Simulation summary

Crystal; System; Method; Remark; Change in E_ads with respect to the pristine surface (positive = less strongly bound) [eV]
HCOOH adsorbed on the Mo(321) surface with 2.4 preadsorbed Cp ligands per nm²; 1.67 nm² of surface per periodic cell; RPBE//rev-vdW-DF2; "the same calculation in rev-vdW-DF2 missed its lab check on clean surfaces; the layer has a lower arrangement that the search missed; the clean surface's cell may differ in width"; 0.66